DFT results

Fe5Pt2Pd2Ni in P4mm by HSE12 → DOS within ~0.2 eV of E_F 0.379 states/eV per atom, spin polarization near E_F -48.91 %, maximum local spin moment 3.502 Bohr magnetons
intermetallic Au2Ag12In5, (100)-oriented film, around 13 Å in thickness, indices relative to the ordered structure's axes, outermost In exchanged for Al by PBEsol → DOS within ~0.2 eV of E_F 0.354 states/eV per atom